First-principles data

Ac3Ir in P-3m1 by PBEsol => Allen–Dynes logarithmic average frequency 4.8 meV, London magnetic penetration depth of the defect-free crystal 91 nm, superconducting coherence length in the clean limit 351 nm, superconducting gap anisotropy on the Fermi surface 92 %, product λ⟨ω²⟩ of EPC constant and mean square phonon frequency 21 meV²
rock-salt BiLu by PBEsol => Allen–Dynes logarithmic average frequency 10.1 meV, product λ⟨ω²⟩ of EPC constant and mean square phonon frequency 19 meV²
PtSrAs in I4₁md by PBEsol => Allen–Dynes logarithmic average frequency 11.2 meV, London magnetic penetration depth of the defect-free crystal 67 nm, superconducting coherence length in the clean limit 1031 nm, product λ⟨ω²⟩ of EPC constant and mean square phonon frequency 84 meV²
Sc2TcBe in Fm-3m by PBEsol => Allen–Dynes logarithmic average frequency 19.4 meV, London magnetic penetration depth of the defect-free crystal 52 nm, superconducting coherence length in the clean limit 137 nm, superconducting gap anisotropy on the Fermi surface 11 %, product λ⟨ω²⟩ of EPC constant and mean square phonon frequency 386 meV²